monoclinic In5P3As2 [Cm, no. 8], neutral P vacancy defect (site 2 of 3), 30-atom simulation cell by LAK (remark: doubtful: the moment doesn't fit the electron count, so bands are partly filled on this k-mesh) → net spin moment of the cell 0.559 μB, largest spin moment on one atom 0.139 μB
hexagonal SnCu3 [P6_3/mmc, no. 194], (0001)-oriented surface, slab thickness = 8.5 Å by vdW-DF-cx → density of states within about 0.2 eV of the Fermi level 0.282 states/eV per atom
CdMgO2 [P3m1], neutral Cd vacancy, 36-atom cell by PBE → mean outward shift of the defect site's first shell of neighbours 0.098 Å, largest shift of a host atom 0.236 Å
rhombohedral NbBiC2 [R3m, no. 160], two-dimensional crystal, 4L by PBE+D3(BJ) → cleavage energy 0.66 J/m2
monoclinic PdPt [C2/m, no. 12], (100)-oriented surface, slab thickness = 9.1 Å by PET-OMAD-S (machine-learned potential) → surface energy 1.62 J/m2
Y6TaNbO14 [C2/m] by r2SCAN (remark: doubtful) → mean electron effective mass 2.77 m_e
trigonal MoSSe [P-3m1, no. 164] by HSE06 → calculated smallest direct gap 2.169 eV
In2Al3As5 [Imm2], (100) surface, 8.3 Å film by LDA (remark: doubtful: it includes the strain energy of another functional's geometry) → surface energy 0.79 J/m2
hexagonal AsTe [P6_3/mmc, no. 194] by LDA → density of states within about 0.4 eV of the Fermi level 0.524 states/eV per atom
trigonal Al3Ga3P5As [P3m1, no. 156], Si incorporated on the P sublattice (site 1 of 5), 5% Si doping by PBEsol (remark: doubtful: the moment doesn't fit the electron count, so bands are partly filled on this k-mesh) → net spin moment of the cell 0.540 μB, largest spin moment on one atom 0.061 μB
BSb, neutral B vacancy in a sheet, 32-atom cell by HSEsol (remark: doubtful: the k-points may have missed a band edge, or a crossing of bands) → electron affinity 4.94 eV
monoclinic Sn2SSe [P2_1/m, no. 11] by GLLB-SC → mean electron effective mass 0.22 m_e
tetragonal CuZrHf [I4mm, no. 107], (100)-oriented surface, slab thickness = 7.9 Å by PBEsol → surface energy 2.16 J/m2
VNbO4 [Imm2], (100) surface, 8.0 Å film by PBE → mean distance to the nearest neighbour 1.853 Å, distance between the film's outermost nuclei 6.387 Å, shortest distance between two atoms 1.785 Å
GeSi2 [C2/m], (100) surface, 5.9 Å film, hydrogen-capped by PBE → ionization energy 4.87 eV
hexagonal MoCrCN [P-6m2, no. 187], O incorporated on the C sublattice, 1/8 substitution by PBEsol → substitution energy -2.12 eV